DFT-PBEsol run on Au3CuTi4 (120) surface (Pmm2) finished: E_surf = 1.9 J m-2
DFT-r2SCAN run on VZrC2 (10-13) surface (P6_3/mmc) finished: E_surf = 2.2 J m-2
DFT-r2SCAN run on CaBe2Ge2-type Ir2TbSi2 (001) surface finished: E_surf = 1.9 J m-2
DFT-r2SCAN run on δ-WN (10-12) surface finished: E_surf = 1.3 J m-2
DFT-r2SCAN run on RbDyTe2 (R-3m), (10-17) surface finished: E_surf = 0.3 J m-2
DFT-r2SCAN run on Sn8AlBePd39Sc7 (110) surface (Imm2) finished: E_surf = 1.4 J m-2
r²SCAN+rVV10 run on KBa6CaBi3Te3 (R3), (3-1-21) surface finished: E_surf = 0.6 J m-2
DFT-r2SCAN run on EuSi62S (10-11) surface (R3m) finished: E_surf = 1.2 J m-2
DFT-r2SCAN run on AuCu4Y (211) surface (F-43m) finished: E_surf = 1.6 J m-2
DFT-r2SCAN run on TiAl2O5 (10-1) surface (C2/c) finished: E_surf = 1.1 J m-2
DFT-PBEsol run on Nb4Sc4Ba7RbO24 (100) surface (P-43m) finished: E_surf = 1.0 J m-2
DFT-r2SCAN run on Os6Hf2Lu (10-17) surface (R-3m) finished: E_surf = 2.8 J m-2
r²SCAN+rVV10 run on Ra(NO3)2 (P21/m), (100) surface finished: E_surf = 0.2 J m-2
DFT-r2SCAN run on Sc4Ir5Ga (P4/mmm), (110) surface finished: E_surf = 1.8 J m-2
DFT-r2SCAN run on In7Pt2Ca (116) surface (I4/mmm) finished: E_surf = 0.8 J m-2
DFT-r2SCAN run on Al5Si18C20PN4 (100) surface (P1) (remark: may be polar) finished: E_surf = 3.5 J m-2
r²SCAN+U+rVV10 run on CuCrO4 (P-1), (100) surface finished: E_surf = 0.3 J m-2
r²SCAN+rVV10 run on TiS3 (101) surface (P2_1/m) finished: E_surf = 0.3 J m-2
DFT-r2SCAN run on TaTiLaO6 (10-11) surface (P312) finished: E_surf = 0.8 J m-2
DFT-r2SCAN run on WHfC2 (20-23) surface (P6_3/mmc) finished: E_surf = 2.9 J m-2
DFT-r2SCAN run on Fe3Mn3Nb2Zr2Si2 (11-22) surface (P-6m2) finished: E_surf = 2.2 J m-2
DFT-r2SCAN run on IrOsY (101) surface (Imma) finished: E_surf = 2.1 J m-2
DFT-r2SCAN run on AuAgSe (12-1) surface (P2_1/m) finished: E_surf = 0.3 J m-2
DFT-r2SCAN run on ZrHf2YN5 (130) surface (Cmcm) finished: E_surf = 1.6 J m-2